First-principles data

r²SCAN ΔSCF on r²SCAN+rVV10 geometries run on bare NiAl(110) surface, N atom (in a molecule with no bond to the surface; bonded to 2 C and Ta; N-C 1.44 to 1.45 Å, N-Ta 2.04 Å; one of 4 alike) of intact adsorbed Ta(NMe2)5, coverage 1.08 per nm² (remark: its lab check passed, but had no case like this; the hole is probably overscreened in this small cell) finished: N 1s BE (vs. E_F, one-point calibration to experiment) = 397.55 eV
RPBE ΔSCF on r²SCAN+rVV10 geometries run on clean W(110) surface, N atom (bonded to 2 C and Si, and to W of the surface) of intact adsorbed SiMe3(NEt2), coverage 0.88 per nm² (remark: its lab check passed, but had no case like this) finished: N 1s BE (vs. E_F, one-point calibration to experiment) = 399.32 eV
PBEsol ΔSCF on r²SCAN+rVV10 geometries run on distorted, bare (100) slab of cubic TaN, surface N atom (bonded to 5 Ta, and to Mo of the adsorbate; 0.6 Å below the adsorbate-free surface's top heavy atom) beside the adsorbed product of the step MoO2Cl2 → MoO2Cl* + Cl*, coverage 0.65 per nm² (remark: its lab check passed, but had no case like this; the thin slab distorts; the surface is metastable, as it has a lower form; the program warned about the relaxation's electronic state; the slab is probably too thin, so it may be 0.4 eV off; the product may have lower forms) finished: N 1s BE (vs. E_F, one-point calibration to experiment) = 397.78 eV, N 1s relative binding energy (substrate line set to zero) = -0.86 eV
HSE06 ΔSCF on r²SCAN+rVV10 geometries run on bare β-Si3N4(0001), N atom (bonded to 2 C and Si, and to Si of the surface; one of 2 alike) of intact adsorbed SiH(NMe2)3, coverage 0.67 per nm² (remark: its lab check passed, but had no case like this; the surface is metastable, as it has a lower form; at best metastable, as a reacted form is lower) finished: E_B(N 1s) (adsorbate-free surface E_vac = 0, calibrated to one experimental line) = 405.92 eV, N 1s relative binding energy (substrate line set to zero) = 3.26 eV
r²SCAN ΔSCF on r²SCAN+rVV10 geometries run on clean Mo(110) surface, N atom (bonded to 2 C and Hf, and to Mo of the surface; one of 3 alike) of intact adsorbed Hf(NEt2)4, coverage 0.65 per nm² (remark: its lab check passed, but had no case like this) finished: N 1s BE (vs. E_F, one-point calibration to experiment) = 398.64 eV
r²SCAN ΔSCF on r²SCAN+rVV10 geometries run on bare GaN(10-10) surface, surface N atom (bonded to 3 Ga, and to O of the adsorbate; 0.1 Å below the adsorbate-free surface's top heavy atom) beside intact adsorbed O3, coverage 1.01 per nm² (remark: its lab check passed, but had no case like this; at best metastable, as a reacted form is lower) finished: E_B(N 1s) (adsorbate-free surface E_vac = 0, calibrated to one experimental line) = 403.46 eV, N 1s relative binding energy (substrate line set to zero) = 1.67 eV, initial-state contribution to the substrate-referenced nitrogen 1s binding-energy shift = 1.15 eV, final-state contribution to the N 1s core-level shift relative to the substrate peak = 0.52 eV
PBEsol ΔSCF on r²SCAN+rVV10 geometries run on surface-hydroxylated (0001) α-Al2O3 (areal density of bridging OH = 15.3 nm⁻²), N atom (in C7H11NZr; bonded to 2 C and Zr; accepting an H bond from O) of the adsorbed product of the step O-H* + O-Zr(C5H5)(NMe2)2* → (O)2Zr(C5H5)(NMe2)* + HNMe2 (earlier: ZrCp(NMe2)3 binds at O-H and loses NMe2 as HNMe2), coverage 0.73 per nm² (remark: its lab check passed, but had no case like this; the product may have lower forms) finished: E_B(N 1s) (adsorbate-free surface E_vac = 0, calibrated to one experimental line) = 401.70 eV
HSE06 ΔSCF on r²SCAN+rVV10 geometries run on bare (0001)-oriented slab of hexagonal La2O3, N atom (bonded to 2 C and Hf) of intact adsorbed Hf(NMe2)4, coverage 0.83 per nm² (remark: its lab check passed, but had no case like this; a little less sure, as it converged slowly) finished: E_B(N 1s) (adsorbate-free surface E_vac = 0, calibrated to one experimental line) = 401.82 eV
r²SCAN ΔSCF run on amorphous HfO2 sandwiched between TaN(001) electrodes with 4.8 additional O atoms/nm², added N atom (bonded to 1 Ta at 1.85 Å and 2 Hf at 2.14 to 2.19 Å; 2.1 Å into the amorphous HfO2 from the electrode's outer plane) at N on O's site (2.1 Å into the amorphous HfO2 from the electrode's outer plane) in a stack (remark: atoms' shifts narrowly missed their lab check; one small model of the interface; the stack has a lower, rebuilt form; includes a wider rearrangement of the stack) finished: Fermi-level-referenced N 1s binding energy (calibrated with one measured line) = 396.26 eV, N 1s core-electron binding energy (CEBE) minus its mean inside the electrode without the defect = -1.76 eV
r²SCAN ΔSCF on r²SCAN+rVV10 geometries run on bare Pt(111), N atom (in H3N2; bonded to 2 H and N, and to Pt of the surface) of the adsorbed product of the step N2H4 → NHNH2* + H* (N2H4 dissociates at a bond to H), coverage 0.94 per nm² (remark: the program warned about the relaxation's electronic state; the product may have lower forms) finished: N 1s BE (vs. E_F, one-point calibration to experiment) = 400.65 eV
PBEsol ΔSCF on r²SCAN+rVV10 geometries run on amorphous Si2N2O with 1.7 NH2, 3.4 OH and 3.4 NH per nm², surface N atom (bonded to 2 H, and to C of the adsorbate; 0.4 Å above the adsorbate-free surface's top heavy atom) beside reacted CO (turned into CH2NO (with NH2 from the slab, on Si)), coverage 0.85 per nm² (remark: its lab check passed, but had no case like this; one small patch, and a learned potential made the glass; the surface is metastable, as it has a lower form; other products may be lower) finished: E_B(N 1s) (adsorbate-free surface E_vac = 0, calibrated to one experimental line) = 404.86 eV, N 1s relative binding energy (substrate line set to zero) = 2.57 eV
PBEsol ΔSCF on r²SCAN+rVV10 geometries run on Si(100)-(2×1), with one NH2 and one H on each dimer, and every NH2 on the same side of the row, surface N atom (bonded to 2 H and Si, and to Si of the adsorbate; level with the adsorbate-free surface's top heavy atom) beside intact adsorbed SiCl4, coverage 0.85 per nm² (remark: its lab check passed, but had no case like this) finished: E_B(N 1s) (adsorbate-free surface E_vac = 0, calibrated to one experimental line) = 403.74 eV
PBEsol ΔSCF on r²SCAN+rVV10 geometries run on bare C54-TiSi2(001), N atom (bonded to 2 C and Ti; one of 2 alike) of intact adsorbed Ti(NMe2)4, coverage 0.64 per nm² (remark: its lab check passed, but had no case like this; the thin slab distorts; the surface is metastable, as it has a lower form; partly dissociated, with a bond stretched by over 18%) finished: N 1s BE (vs. E_F, one-point calibration to experiment) = 398.06 eV
LAK ΔSCF on r²SCAN geometries run on amorphous HfO2 film with TiN(001) top and bottom electrodes, added N atom (bonded to 3 Hf at 2.09 to 2.14 Å and 1 Ti at 2.11 Å; 2.2 Å into the amorphous HfO2 from the electrode's outer plane) at interstitial N (2.2 Å into the amorphous HfO2 from the electrode's outer plane) in a stack (remark: atoms' shifts narrowly missed their lab check; one small model of the interface; the stack has a lower, rebuilt form; includes a wider rearrangement of the stack) finished: Fermi-level-referenced N 1s binding energy (calibrated with one measured line) = 396.34 eV, N 1s core-electron binding energy (CEBE) minus its mean inside the electrode without the defect = -0.72 eV
PBEsol ΔSCF on r²SCAN+rVV10 geometries run on clean Rh(111) surface, N atom (in C4H10NSi; bonded to 2 C and Si) of reacted SiH3(NEt2) (split into C4H10NSi (on Rh) and 3 × H (on Rh)), coverage 1.01 per nm² (remark: its lab check passed, but had no case like this; other products may be lower) finished: N 1s BE (vs. E_F, one-point calibration to experiment) = 398.19 eV
r²SCAN ΔSCF on r²SCAN+rVV10 geometries run on surface-hydroxylated anatase TiO2(001) (4.7 OH_t/nm²), N atom (in C7H20NSi, which has no bond to the surface; bonded to H, 2 C and Si; donating an H bond to O) of reacted SiMe3(NEt2) (turned into C7H20NSi (with H from the slab, with no bond to the surface)), coverage 0.78 per nm² (remark: its lab check passed, but had no case like this; the real surface's full reconstruction is left out; other products may be lower) finished: E_B(N 1s) (adsorbate-free surface E_vac = 0, calibrated to one experimental line) = 406.39 eV
RPBE ΔSCF on r²SCAN+rVV10 geometries run on (111)-oriented TiN with one NH on every N site of the next growth layer, surface N atom (bonded to 3 Ti, and to Si of the adsorbate; level with the adsorbate-free surface's top heavy atom) beside the adsorbed product of the step N-H* + SiH3(NiPr2) → N-SiH3* + HNiPr2, coverage 1.08 per nm² (remark: its lab check passed, but had no case like this; an idealized termination; the product may have lower forms) finished: N 1s BE (vs. E_F, one-point calibration to experiment) = 396.44 eV, N 1s relative binding energy (substrate line set to zero) = -0.78 eV
PBEsol ΔSCF on r²SCAN+rVV10 geometries run on non-crystalline HfO2 carrying 6.7 OH per nm² of surface, N atom (bonded to 2 C and Mo; one of 2 alike) of intact adsorbed Mo(NMe2)4, coverage 0.84 per nm² (remark: its lab check passed, but had no case like this; one small patch, and a learned potential made the glass; a lower magnetic state wasn't used; at best metastable, as a reacted form is lower) finished: E_B(N 1s) (adsorbate-free surface E_vac = 0, calibrated to one experimental line) = 402.71 eV
HSE06 ΔSCF on r²SCAN+rVV10 geometries run on OH-terminated m-ZrO2(-111) (4.5 bridging OH nm⁻²), N atom (bonded to H, N and C; donating an H bond to O) of intact adsorbed benzotriazole, coverage 0.75 per nm² (remark: its lab check passed, but had no case like this; at best metastable, as a reacted form is lower; a bond of the surface opens) finished: E_B(N 1s) (adsorbate-free surface E_vac = 0, calibrated to one experimental line) = 405.48 eV
HSE06 ΔSCF on r²SCAN+rVV10 geometries run on bare a-InGaZnO4, N atom (in C4H12HfN2; bonded to 2 C and Hf, and to Zn of the surface) of the adsorbed product of the step Hf(NMe2)3* → Hf(NMe2)2* + NMe2* (earlier: Hf(NMe2)4 dissociates at its bond to NMe2), coverage 0.86 per nm² (remark: its lab check passed, but had no case like this; one small patch, and a learned potential made the glass; the product may have lower forms) finished: E_B(N 1s) (adsorbate-free surface E_vac = 0, calibrated to one experimental line) = 404.14 eV
PBEsol ΔSCF on r²SCAN+rVV10 geometries run on (101) surface of α-cristobalite SiO2 bearing 2.4 trimethylsiloxy and 2.4 OH groups per square nanometer, N atom (in a molecule with no bond to the surface; bonded to 2 C and W; one of 2 alike) of intact adsorbed W(NtBu)2(NMe2)2, coverage 0.61 per nm² (remark: its lab check passed, but had no case like this; one of several forms of this termination) finished: E_B(N 1s) (adsorbate-free surface E_vac = 0, calibrated to one experimental line) = 402.61 eV
r²SCAN ΔSCF on r²SCAN+rVV10 geometries run on clean Ir(111) surface, N atom (in C2H5N; bonded to 2 C, and to 2 Ir of the surface) of the adsorbed product of the step NMe2* → MeN=CH2* + H* (earlier: NMe2 is adsorbed alone), coverage 0.98 per nm² (remark: its lab check passed, but had no case like this; the product may have lower forms) finished: N 1s BE (vs. E_F, one-point calibration to experiment) = 398.48 eV
r²SCAN ΔSCF on r²SCAN+rVV10 geometries run on bare Ge(100) in the p(2×2) buckled-dimer reconstruction, N atom (bonded to 2 C and Zr; one of 2 alike) of intact adsorbed Zr(NMe2)4, coverage 0.78 per nm² (remark: its lab check passed, but had no case like this) finished: E_B(N 1s) (adsorbate-free surface E_vac = 0, calibrated to one experimental line) = 403.00 eV
PBEsol ΔSCF on r²SCAN+rVV10 geometries run on hydroxylated wurtzite ZnO(0001), with 5.6 bridging OH per nm², N atom (in C4H12GaN2; bonded to 2 C and Ga) of the adsorbed product of the step O-H* + Ga(NMe2)3 → O-Ga(NMe2)2* + HNMe2, coverage 0.92 per nm² (remark: its lab check passed, but had no case like this; the slab has an unscreened polarization field; the slab's own field lowers the top's lines by roughly 0.2 eV against the substrate's; the product may have lower forms) finished: E_B(N 1s) (adsorbate-free surface E_vac = 0, calibrated to one experimental line) = 400.98 eV